First-principles data

HSE predicts that vacancy-compensated Ho-doped Hf0.5Zr0.5O2 (monoclinic, P21/c) with 6.25% Ho on cation sites and 1.56% vacancies on O sites (cell and ions relaxed to zero stress, single Hf15Zr15Ho2O63 SQS cell) (remark: not checked against measurements) has a minimum pseudocubic lattice parameter of 5.170 Å, a middle pseudocubic lattice parameter of 5.196 Å and a longest pseudocubic lattice constant of 5.334 Å.

r²SCAN gives yttrium-doped tetragonal ZrO2 (space group P42/nmc) with Y on 6.25% of its cation sites and compensating vacancies on 1.56% of its O sites (in-plane cell vectors of the polar phase's (111) plane scaled by +2% biaxial strain, own orientation of lowest energy, one special quasi-random Zr30Y2O63 cell) (remark: not checked against measurements; the tetragonal cell is distorted, and is tetragonal only on average) a minimum pseudocubic lattice parameter of 5.138 Å, a middle pseudocubic lattice parameter of 5.153 Å and a longest pseudocubic lattice constant of 5.261 Å.

r²SCAN+rVV10 gives Hf0.5Zr0.5O2 in space group Pca2₁ (No. 29) (in-plane cell vectors of the polar phase's (001) plane scaled by -1% biaxial strain, own orientation of lowest energy, one special quasi-random Hf16Zr16O64 cell) (remark: not checked against measurements) a minimum pseudocubic lattice parameter of 4.989 Å, a middle pseudocubic lattice parameter of 5.096 Å and a longest pseudocubic lattice constant of 5.198 Å.

r²SCAN+rVV10 gives the P21/c polymorph of ZrO2 with an overall cation-site Sr occupancy of 6.25%, a compensating O-site vacancy fraction of 3.12% and the dopants ordered to fill contiguous cation planes one at a time, perpendicular to the polar polymorph's c axis (Zr30Sr2O62 supercell, cell shape and volume relaxed to zero stress) (remark: not checked against measurements) a minimum pseudocubic lattice parameter of 5.177 Å, a middle pseudocubic lattice parameter of 5.232 Å and a longest pseudocubic lattice constant of 5.313 Å.

r²SCAN+rVV10 gives vacancy-compensated Al-doped Hf0.5Zr0.5O2 (monoclinic, P21/c) with 6.25% Al on cation sites and 1.56% vacancies on O sites (in-plane cell vectors of the polar phase's (001) plane scaled by +1% biaxial strain, own orientation of lowest energy, one special quasi-random Hf15Zr15Al2O63 cell) (remark: not checked against measurements) a minimum pseudocubic lattice parameter of 5.069 Å, a middle pseudocubic lattice parameter of 5.156 Å and a longest pseudocubic lattice constant of 5.293 Å.

r²SCAN predicts that vacancy-compensated Ca-doped Pca2₁ HfO2, Ca on 3.12% of cation sites and vacancies on 1.56% of O sites (in-plane cell vectors of the polar phase's (001) plane scaled by 0% biaxial strain, own orientation of lowest energy, one special quasi-random Hf31CaO63 cell) (remark: not checked against measurements) has a minimum pseudocubic lattice parameter of 5.034 Å, a middle pseudocubic lattice parameter of 5.078 Å and a longest pseudocubic lattice constant of 5.251 Å.

GGA-PBEsol predicts that non-polar orthorhombic HfO2 (space group Pbcn) doped with 6.25 cat.% Dy and charge-balanced by oxygen vacancies on 1.56% of oxygen sites (cell and ions relaxed to zero stress, single Hf30Dy2O63 SQS cell) (remark: not checked against measurements) has a minimum pseudocubic lattice parameter of 4.956 Å, a middle pseudocubic lattice parameter of 5.201 Å and a longest pseudocubic lattice constant of 5.662 Å.

r²SCAN+rVV10 predicts that vacancy-compensated Y-doped Hf0.5Zr0.5O2 (monoclinic, P21/c) with 6.25% Y on cation sites and 1.56% vacancies on O sites (in-plane cell vectors of the polar phase's (111) plane scaled by +1% biaxial strain, own orientation of lowest energy, one special quasi-random Hf15Zr15Y2O63 cell) (remark: not checked against measurements; the monoclinic phase is strongly distorted) has a minimum pseudocubic lattice parameter of 5.109 Å, a middle pseudocubic lattice parameter of 5.198 Å and a longest pseudocubic lattice constant of 5.401 Å.

r²SCAN+rVV10 predicts that vacancy-compensated Y-doped HfO2 (monoclinic, P21/c) with 6.25% Y on cation sites and 1.56% vacancies on O sites (cell and ions relaxed to zero stress, single Hf30Y2O63 SQS cell) has a minimum pseudocubic lattice parameter of 5.112 Å, a middle pseudocubic lattice parameter of 5.199 Å and a longest pseudocubic lattice constant of 5.276 Å.

DFT-LDA gives monoclinic (P21/c) Hf0.5Zr0.5O2 with Sc on 6.25% of the cation sites and F on 3.12% of the anion sites (stress-free, one quasi-random Hf15Zr15Sc2O62F2 cell) (remark: not checked against measurements) a minimum pseudocubic lattice parameter of 5.072 Å, a middle pseudocubic lattice parameter of 5.151 Å and a longest pseudocubic lattice constant of 5.232 Å.

GGA-PBEsol predicts that vacancy-compensated Zn-doped Hf0.5Zr0.5O2 in the antipolar Pbca structure, 6.25% Zn on cation sites, 3.12% V_O on O sites (cell and ions relaxed to zero stress, single Hf15Zr15Zn2O62 SQS cell) (remark: not checked against measurements) has a minimum pseudocubic lattice parameter of 4.999 Å, a middle pseudocubic lattice parameter of 5.078 Å and a longest pseudocubic lattice constant of 5.218 Å.

GGA-PBEsol gives monoclinic (P21/c) ZrO2 with Nb on 12.5% of the cation sites and compensating vacancies on 3.12% of the cation sites (stress-free, one quasi-random Zr27Nb4O64 cell) (remark: not checked against measurements) a minimum pseudocubic lattice parameter of 5.107 Å, a middle pseudocubic lattice parameter of 5.198 Å and a longest pseudocubic lattice constant of 5.269 Å.

GGA-PBEsol gives Nb/N co-doped ZrO2 (antipolar o-phase, Pbca, 3.12% Nb on cation sites, 1.56% N on anion sites) (cell and ions relaxed to zero stress, single Zr31NbO63N SQS cell) (remark: not checked against measurements) a minimum pseudocubic lattice parameter of 5.017 Å, a middle pseudocubic lattice parameter of 5.067 Å and a longest pseudocubic lattice constant of 5.247 Å.

GGA-PBEsol gives indium and tantalum co-doped HfO2, antipolar orthorhombic phase (Pbca), at 3.12% and 3.12% of cation sites, respectively (cell and ions relaxed to zero stress, single Hf30InTaO64 SQS cell) (remark: not checked against measurements) a minimum pseudocubic lattice parameter of 4.990 Å, a middle pseudocubic lattice parameter of 5.047 Å and a longest pseudocubic lattice constant of 5.217 Å.

GGA-PBEsol gives monoclinic ZrO2, space group P21/c, with Ce substituted on 6.25% of the cation sublattice (in-plane cell vectors of the polar phase's (111) plane scaled by +1% biaxial strain, own orientation of lowest energy, one special quasi-random Zr30Ce2O64 cell) (remark: not checked against measurements) a minimum pseudocubic lattice parameter of 4.968 Å, a middle pseudocubic lattice parameter of 5.110 Å and a longest pseudocubic lattice constant of 5.332 Å.

r²SCAN+rVV10 gives monoclinic ZrO2, space group P21/c, with Si substituted on 6.25% of the cation sublattice (in-plane cell vectors of the polar phase's (001) plane scaled by -3% biaxial strain, own orientation of lowest energy, one special quasi-random Zr30Si2O64 cell) (remark: not checked against measurements) a minimum pseudocubic lattice parameter of 4.897 Å, a middle pseudocubic lattice parameter of 5.147 Å and a longest pseudocubic lattice constant of 5.429 Å.

GGA-PBEsol predicts that vacancy-compensated Bi-doped HfO2 (monoclinic, P21/c) with 6.25% Bi on cation sites and 1.56% vacancies on O sites (cell and ions relaxed to zero stress, single Hf30Bi2O63 SQS cell) (remark: not checked against measurements) has a minimum pseudocubic lattice parameter of 5.113 Å, a middle pseudocubic lattice parameter of 5.213 Å and a longest pseudocubic lattice constant of 5.287 Å.

r²SCAN+rVV10 gives charge-compensated Mo-doped monoclinic HfO2 (P21/c) with Mo on 6.25% of the metal sites and metal vacancies on 3.12% of the metal sites (cell and ions relaxed to zero stress, single Hf29Mo2O64 SQS cell) (remark: not checked against measurements) a minimum pseudocubic lattice parameter of 5.081 Å, a middle pseudocubic lattice parameter of 5.177 Å and a longest pseudocubic lattice constant of 5.232 Å.

r²SCAN+rVV10 gives scandium and tantalum co-doped Hf0.5Zr0.5O2, antipolar orthorhombic phase (Pbca), at 12.5% and 12.5% of cation sites, respectively (cell and ions relaxed to zero stress, single Hf12Zr12Sc4Ta4O64 SQS cell) (remark: not checked against measurements) a minimum pseudocubic lattice parameter of 4.983 Å, a middle pseudocubic lattice parameter of 5.044 Å and a longest pseudocubic lattice constant of 5.212 Å.

DFT-LDA gives monoclinic HfO2 of space group P21/c doped with Gd at a 6.25% cation-site fraction and F at a 3.12% anion-site fraction (cell and ions relaxed to zero stress, single Hf30Gd2O62F2 SQS cell) (remark: not checked against measurements) a minimum pseudocubic lattice parameter of 5.085 Å, a middle pseudocubic lattice parameter of 5.159 Å and a longest pseudocubic lattice constant of 5.239 Å.

GGA-PBEsol predicts that tetragonal (P42/nmc) ZrO2 with Ti on 12.5% of the cation sites (clamped to the polar phase's (001) plane at 0% biaxial strain, in its own lowest orientation, one quasi-random Zr28Ti4O64 cell) (remark: not checked against measurements; the tetragonal cell is distorted, and is tetragonal only on average) has a minimum pseudocubic lattice parameter of 5.007 Å, a middle pseudocubic lattice parameter of 5.068 Å and a longest pseudocubic lattice constant of 5.241 Å.

DFT-LDA predicts that gadolinium-doped tetragonal Hf0.5Zr0.5O2 (space group P42/nmc) with Gd on 6.25% of its cation sites and compensating vacancies on 1.56% of its O sites (in-plane cell vectors of the polar phase's (111) plane scaled by -3% biaxial strain, own orientation of lowest energy, one special quasi-random Hf15Zr15Gd2O63 cell) (remark: not checked against measurements; the tetragonal cell is distorted, and is tetragonal only on average) has a minimum pseudocubic lattice parameter of 5.050 Å, a middle pseudocubic lattice parameter of 5.067 Å and a longest pseudocubic lattice constant of 5.102 Å.

DFT-LDA gives tetragonal (P42/nmc) Hf0.5Zr0.5O2 with Sr on 3.12% of the cation sites and compensating vacancies on 1.56% of the O sites (clamped to the polar phase's (111) plane at -3% biaxial strain, in its own lowest orientation, one quasi-random Zr16Hf15SrO63 cell) (remark: not checked against measurements; the tetragonal cell is distorted, and is tetragonal only on average) a minimum pseudocubic lattice parameter of 5.065 Å, a middle pseudocubic lattice parameter of 5.072 Å and a longest pseudocubic lattice constant of 5.168 Å.

GGA-PBEsol gives non-polar orthorhombic HfO2 (space group Pbcn) doped with 3.12 cat.% Ba and charge-balanced by oxygen vacancies on 1.56% of oxygen sites (in-plane cell vectors of the polar phase's (111) plane scaled by +3% biaxial strain, own orientation of lowest energy, one special quasi-random Hf31BaO63 cell) (remark: not checked against measurements) a minimum pseudocubic lattice parameter of 5.040 Å, a middle pseudocubic lattice parameter of 5.176 Å and a longest pseudocubic lattice constant of 5.524 Å.

GGA-PBEsol predicts that vacancy-compensated Ca-doped Pca2₁ ZrO2, Ca on 3.12% of cation sites and vacancies on 1.56% of O sites (in-plane cell vectors of the polar phase's (001) plane scaled by -3% biaxial strain, own orientation of lowest energy, one special quasi-random Zr31CaO63 cell) (remark: not checked against measurements) has a minimum pseudocubic lattice parameter of 4.903 Å, a middle pseudocubic lattice parameter of 5.101 Å and a longest pseudocubic lattice constant of 5.322 Å.

DFT-LDA gives vacancy-compensated Ca-doped HfO2 (monoclinic, P21/c) with 6.25% Ca on cation sites and 3.12% vacancies on O sites (in-plane cell vectors of the polar phase's (001) plane scaled by -2% biaxial strain, own orientation of lowest energy, one special quasi-random Hf30Ca2O62 cell) (remark: not checked against measurements) a minimum pseudocubic lattice parameter of 4.881 Å, a middle pseudocubic lattice parameter of 5.086 Å and a longest pseudocubic lattice constant of 5.326 Å.

r²SCAN predicts that indium and tantalum co-doped HfO2, antipolar orthorhombic phase (Pbca), at 6.25% and 6.25% of cation sites, respectively (cell and ions relaxed to zero stress, single Hf28In2Ta2O64 SQS cell) (remark: not checked against measurements) has a minimum pseudocubic lattice parameter of 5.004 Å, a middle pseudocubic lattice parameter of 5.062 Å and a longest pseudocubic lattice constant of 5.226 Å.

GGA-PBEsol gives antipolar orthorhombic Pbca HfO2 (polar-phase (111) in-plane lattice, ε_∥ = +3%, this phase in its lowest-energy epitaxial orientation) (remark: not checked against measurements) a minimum pseudocubic lattice parameter of 5.069 Å, a middle pseudocubic lattice parameter of 5.100 Å and a longest pseudocubic lattice constant of 5.284 Å.

GGA-PBEsol predicts that antipolar orthorhombic (Pbca) Hf0.5Zr0.5O2 with S on 3.12% of the anion sites (stress-free, one quasi-random Hf16Zr16O62S2 cell) (remark: not checked against measurements) has a minimum pseudocubic lattice parameter of 5.032 Å, a middle pseudocubic lattice parameter of 5.081 Å and a longest pseudocubic lattice constant of 5.274 Å.

HSE predicts that charge-compensated V-doped monoclinic ZrO2 (P21/c) with V on 12.5% of the metal sites and metal vacancies on 3.12% of the metal sites (cell and ions relaxed to zero stress, single Zr27V4O64 SQS cell) (remark: not checked against measurements) has a minimum pseudocubic lattice parameter of 5.105 Å, a middle pseudocubic lattice parameter of 5.135 Å and a longest pseudocubic lattice constant of 5.363 Å.

r²SCAN predicts that tetragonal (P42/nmc) Hf0.5Zr0.5O2 with Al on 6.25% of the cation sites, Ge on 3.12% of the cation sites and compensating vacancies on 1.56% of the O sites (stress-free, one quasi-random Zr15Hf14Al2GeO63 cell) (remark: not checked against measurements; the tetragonal cell is distorted, and is tetragonal only on average) has a minimum pseudocubic lattice parameter of 5.058 Å, a middle pseudocubic lattice parameter of 5.068 Å and a longest pseudocubic lattice constant of 5.214 Å.

r²SCAN predicts that Ta/N co-doped HfO2 (antipolar o-phase, Pbca, 6.25% Ta on cation sites, 3.12% N on anion sites) (cell and ions relaxed to zero stress, single Hf30Ta2O62N2 SQS cell) (remark: not checked against measurements) has a minimum pseudocubic lattice parameter of 4.999 Å, a middle pseudocubic lattice parameter of 5.061 Å and a longest pseudocubic lattice constant of 5.222 Å.